Calculated properties

PBEsol run on Rh₂Yb (Fd3̄m), neutral Rh-on-Yb antisite defect, in the ytterbium-rich limit, using a cell of 24 atoms (remark: doubtful) finished: formation enthalpy = 3.72 eV
HSE06 run on FOSm (R3̄m) finished: magnetic moment = 1.67 μB per atom
r2SCAN run on Cu₃Hg₄Pt (Pmmm) finished: density of states N(E) averaged over approximately E_F ± 0.4 eV = 0.285 states/eV per atom
r2SCAN+D3(BJ) run on AsI₆KNa₂ (R3) finished: theoretical maximum bandgap in the neighbourhood of the Fermi energy = 2.836 eV, theoretical energy gap between occupied and unoccupied states = 2.836 eV
SevenNet-l3i5 (machine-learned potential) run on Pd₂Pt₈Rh (C2/m), (100) surface, 20.3 Å thick layer finished: surface energy σ = 1.36 J m⁻²
HSE06 run on Ag₃RbSe₂ (P3̄m1), Br-on-Se substitution, substituted fraction x = 1/12 finished: lattice parameter a = 5.967 Å, lattice parameter c = 6.613 Å, average nearest-neighbor distance at the 3-coordinate dopant site = 2.950 Å, relative variation of the volume per atom = 1.098 %
HISS run on FeGe₂Sc₂ (Immm) finished: magnetic moment = 0.49 μB per atom
r2SCAN run on Bi₃La₄Te (I4/mmm), Pb-on-Bi substitution (site 2 of 2), 16.7% Pb doping finished: density of states N(E) averaged over approximately E_F ± 0.4 eV = 0.257 states/eV per atom
PBEsol+DMFT run on RuPN (Pmn21) finished: largest screened d-shell local moment in the paramagnetic phase = 0.000 μB, maximum instantaneous local moment of a d shell = 1.431 μB
HSE12s run on Hf₅S₈Se₂, neutral Se-on-S antisite defect (site 2 of 4) in a sheet, 30-atom host supercell finished: E_vac − E_CBM = 4.94 eV
HISS run on Bi₄MgRh₂ (R3̄m), (101̄1) surface, 3.9 Å thick layer finished: theoretical E_gap = 0.00 eV
r2SCAN run on BiSc₄Se₂ (P2₁/m), neutral vacant Bi site, 28-atom host supercell finished: average displacement of first-nearest-neighbor atoms away from the defect site = -0.222 Å, maximum displacement of a host atom from its unrelaxed position = 0.652 Å
r2SCAN run on Ir6Zn5Ge (Cmmm) finished: lattice parameter a = 4.250 Å, b-axis lattice constant = 12.75 Å, lattice parameter c = 6.009 Å, D_calc = 15.84 g/cm3, average nearest-neighbor distance ⟨d_NN⟩ = 2.573 Å, shortest nearest-neighbor distance = 2.558 Å
r2SCAN run on Pd16Se7 (I-43m), Pt substituting for Pd (6-fold site), 1 in 32 finished: density of states N(E) averaged over approximately E_F ± 0.4 eV = 0.565 states/eV per atom
HISS run on orthorhombic MgN₂Sn, (100) surface, 11.8 Å thick layer (remark: doubtful: it includes the strain energy of another functional's geometry) finished: surface energy σ = 1.90 J m⁻²
r2SCAN run on B₂La₂N₃Ni₂Y (I4/mmm), O-on-N substitution (next to 1 B), substituted fraction x = 1/15 finished: substitutional energy = -2.41 eV
mBEEF run on Cl₆Rb₂Te (I4/m), (101) surface, 5.9 Å thick layer finished: theoretical minimum direct band gap = 3.340 eV
optPBE-vdW run on CoMgO₃ (R3̄), (0001) surface, 13.5 Å thick layer finished: magnetic moment = 0.20 μB per atom
r2SCAN run on GeS₃Sc₄, thin (100)-oriented layer, approximately 8 Å thick, with In on the outermost Sc sites finished: density of states N(E) averaged over approximately E_F ± 0.2 eV = 0.267 states/eV per atom
HSE06 run on Pb2CdSe2Te (Immm), (010) surface, 6.1 Å film (remark: doubtful: this k-mesh is coarse for a metal) finished: E_vac − E_CBM = 3.59 eV
HSE06 run on Cd₃S₂Te₂Zn (P3m1), neutral Cd-on-Te antisite defect (next to 4 Cd), 32-atom host supercell finished: theoretical maximum bandgap in the neighbourhood of the Fermi energy = 0.720 eV, theoretical energy gap between occupied and unoccupied states = 0.126 eV
MS-PBEl run on In₂S₂Se₃ (Cm) (remark: doubtful: it includes the strain energy of another functional's geometry) finished: energy relative to the composition-weighted average of In₂Se₅ and In₂S₅ in their C2/m forms = 36.14 meV per atom
r2SCAN run on Ba₂O₉V₅ (P4/mmm) finished: density of states N(E) averaged over approximately E_F ± 0.4 eV = 0.361 states/eV per atom
HISS run on hexagonal Si₂Y, Re-on-Y substitution, 12.5% Re doping finished: density of states N(E) averaged over approximately E_F ± 0.4 eV = 0.304 states/eV per atom
HSE06 run on orthorhombic LaO₄Ta, Rh-on-Ta substitution, 12.5% Rh doping finished: lattice parameter a = 3.929 Å, b-axis lattice constant = 14.77 Å, lattice parameter c = 5.626 Å, average nearest-neighbor distance at the 6-coordinate dopant site = 1.942 Å, relative variation of the volume per atom = -0.679 %
r2SCAN+rVV10 run on Pb₅S₂Se₃ (Immm), neutral vacant Pb site (next to 2 S and 4 Se), 30-atom supercell, referenced to the pure elements finished: formation enthalpy = 2.55 eV
HSE06 run on Ba₃O₉Ru₂Zr (P6₃/mmc) finished: E_form = -2.33 eV atom⁻¹
r2SCAN run on C₃Nb₂Ti₂ (C2/m) finished: E_form = -0.87 eV atom⁻¹
LDA run on Bi₂SbTe (R3̄m), (112̄0) surface, 11.5 Å thick layer (remark: doubtful) finished: density of states N(E) averaged over approximately E_F ± 0.2 eV = 0.247 states/eV per atom
SevenNet-0 (machine-learned potential) run on AlPt₃ (Pm3̄m), Sn-on-Pt substitution, substituted fraction x = 1/24 finished: substitutional energy = 0.17 eV
r2SCAN run on Ag₂Au₂Ga (C2/c) finished: density of states N(E) averaged over approximately E_F ± 0.4 eV = 0.274 states/eV per atom
r2SCAN+rVV10 run on Hf2Co2Au (P4/mbm), (101) surface, 10.2 Å film finished: work function Φ = 3.83 eV